First-principles data

r²SCAN run on intermetallic Ti3VMo (C2/m, No. 12) finished: enthalpy of formation = 0.0 eV/atom
r²SCAN run on intermetallic YCuSn3 (Pbcm, No. 57) finished: enthalpy of formation = -0.3 eV/atom
r²SCAN run on intermetallic CaRh2Ga2 (I4/mmm, No. 139) finished: reflectance (λ = 450 nm) = 51 %, reflectance (λ = 550 nm) = 54 %, reflectance (λ = 633 nm) = 57 %, reflectance (λ = 650 nm) = 59 %
r²SCAN run on Na2Sc2NpS6 (sodium scandium neptunium sulfide) (C2/m, No. 12) finished: V/N = 23 Å³ per atom
r²SCAN run on ordered Hf0.5Zr0.5B2 (Immm, No. 71) finished: reflectance (λ = 450 nm) = 51 %, reflectance (λ = 550 nm) = 52 %, reflectance (λ = 633 nm) = 53 %, reflectance (λ = 650 nm) = 54 %
r²SCAN run on intermetallic BaZnGa (Cmce, No. 64) finished: L* value = 75, color coordinate a* = 6, CIELAB yellow-blue coordinate b* = 10, C* = 12
r²SCAN run on intermetallic SmNi9In2 (P4/mbm, No. 127) finished: net magnetisation without the 4f contribution = 0.00 μB per formula unit
r2SCAN+U run on LiMn2Cr3O8 (R3m) finished: V/N = 10 Å³ per atom